Calculated properties

According to DFT-r2SCAN, Mg2Cd3S4Te in R3m has a cell volume per atom of 26 Å³/atom.
At the r2SCAN+D3(BJ)-ATM level, Al4S4BrClI2 in P1, no. 1 shows an electron effective mass of 0.56 mₑ.
At the DFT-HSE06 level, zirconium copper silicide (Zr3Cu4Si2) in P-62m, no. 189 shows a density of states within about 0.2 eV of the Fermi energy of 0.295 states/eV per atom.
According to DFT-HSE06, Pb3Ge3Si2 in Pmm2, no. 25 has a theoretical band gap of 0.0 eV.
According to DFT-r2SCAN, Ti4Bi2Sb5As in Amm2, no. 38 (+1.2% biaxial strain in the (010) plane) has a lowest optical phonon frequency at Γ (imaginary shown as negative) of 60.57 cm⁻¹.
At the DFT-PBEsol level, CsRbMg2P2 in P4mm shows a lowest optical phonon frequency at Γ (imaginary shown as negative) of 65.71 cm⁻¹, an average ε∞ of 6.557 and a static refractive index n(0) averaged over directions of 2.561.
At the optB88-vdW level, the Mg-Pd-Zn compound Mg6Pd2Zn in P-3m1, no. 164 shows a density of states within about 0.2 eV of the Fermi energy of 0.300 states/eV per atom.
According to SCAN, the Sr-Au-Cu compound Sr2AuCu in Fm-3m, no. 225 has a density of states within about 0.2 eV of the Fermi energy of 0.715 states/eV per atom and an average Fermi velocity of 6.100 10⁵ m/s.
At the DFT-PBEsol level, hafnium palladium germanide (HfPdGe) in P-6m2, no. 187 shows a directionally averaged resistivity–mean free path product of 14.89 10⁻¹⁶ Ω m², a basal-plane resistivity scaling figure of merit (ρ0λ) of 24.07 10⁻¹⁶ Ω m², a ρλ along the c-axis of 8.452 10⁻¹⁶ Ω m², a Poisson's ratio (Voigt–Reuss–Hill average) of 0.310, a longitudinal wave velocity of the polycrystalline aggregate of 4.678 km/s and a speed of sound (shear waves, polycrystal) of 2.454 km/s.
At the CAM-B3LYP level, lithium calcium thorium telluride (Li2CaThTe4) in P2/m, no. 10 shows a K0 of 29 GPa.
At the r2SCAN+SOC level, yttrium zinc germanide (YZn2Ge) in Amm2, no. 38 shows a cell volume per atom of 19 Å³/atom.
At the DFT-PBEsol level, francium thallium niobium sulfide (FrTl2NbS4) in I-42m, no. 121 shows a cell volume per atom of 31 Å³/atom.
At the HSE12 level, scandium hafnium tin nitride (Sc3HfSn2N2) in P3m1, no. 156 shows a theoretical band gap of 0.0 eV.
At the HSE06+D3(BJ) level, Sb3AsS2Se4 in Cm, no. 8 shows a cell volume per atom of 24 Å³/atom.
According to HSEsol, the Co-Al compound Co3Al in I4/mmm, no. 139 has a magnetic moment of 1.3 μ_B/atom.
At the GW (G0W0 from HSE06) level, B2PN in R3m shows a theoretical smallest valence-to-conduction band gap at the same k-point of 2.828 eV.